DFT results

- Ca2P2S6 (space group #14), hole carriers: HSE06 with spin–orbit coupling Seebeck coefficient α for a doping density of 1e+18/cm³ at 900 K 792 uV/K, Seebeck coefficient α for a doping density of 1e+19/cm³ at 900 K 593 uV/K, Seebeck coefficient α for a doping density of 1e+20/cm³ at 900 K 395 uV/K, Seebeck coefficient α for a doping density of 1e+21/cm³ at 900 K 196 uV/K
- Ir2Si (space group #62), at 600 K: r2SCAN meta-GGA median mean free path of heat-carrying phonons 7.3 nm, median velocity of the phonons responsible for heat conduction 2.0 km/s, median lifetime of heat-carrying phonons 4.4 ps
- NO3Br (space group P212121): r2SCAN+rVV10 average on-site force constant of N 882 N/m, average on-site force constant of Br 119 N/m, average on-site force constant of O 378 N/m
- BaAl2GeS6 (space group P1): r2SCAN meta-GGA electronic dielectric constant 4.86, ionic dielectric constant 7.74, optical refractive index 2.20, linear birefringence 0.072, reflectance in the transparent region below the gap 0.141, high-frequency polarizability α∞ 31.6 Å³ per formula unit
- Cd4Al6O12S (space group #217): r2SCAN meta-GGA highest infrared-active longitudinal optical mode frequency 893 1/cm
- Sr2Ga2O5 (space group #61), at 300 K: r2SCAN meta-GGA force from third-order IFCs as % of that from second-order IFCs at classical thermal displacements 18, percentage contribution of four-phonon processes to the scattering of heat-carrying phonons 12, percentage contribution of tunneling to thermal conductivity 24
- SrCdB2O5 (space group C2/c): r2SCAN meta-GGA phonon free energy at 50 K 92 meV per atom, phonon free energy at 100 K 91 meV per atom, phonon free energy at 200 K 81 meV per atom, phonon free energy at 298 K 65 meV per atom, phonon free energy at 600 K -15 meV per atom, phonon free energy at 1000 K -173 meV per atom
- majindeite (Mg2Mo3O8): r2SCAN meta-GGA constant-volume temperature coefficient of the bandgap at 300 K -0.66 meV/K, band gap ZPR at fixed lattice parameters -869 meV, explicit electron-phonon contribution to the Eg shift at 300 K (zero-point plus thermal) -963 meV
- Zr2Ni2AlBi (space group #122): r2SCAN meta-GGA static dielectric constant κ 26.6
- RbPd2O3 (space group #166): r2SCAN meta-GGA root-mean-square displacement of Rb along one axis at 0 K 0.050 Å, root-mean-square displacement of Pd along one axis at 0 K 0.034 Å, root-mean-square displacement of O along one axis at 0 K 0.053 Å
- kieserite-type FeSO4·H2O: r2SCAN+U average phonon frequency of the Fe atoms 197 1/cm, average phonon frequency of the H atoms 1700 1/cm, average phonon frequency of the S atoms 686 1/cm, average phonon frequency of the O atoms 496 1/cm
- HoBi2O4I (space group #123): r2SCAN meta-GGA phonon free energy at 50 K 45 meV per atom, phonon free energy at 100 K 41 meV per atom, phonon free energy at 200 K 24 meV per atom, phonon free energy at 298 K -2 meV per atom, phonon free energy at 600 K -122 meV per atom, phonon free energy at 1000 K -338 meV per atom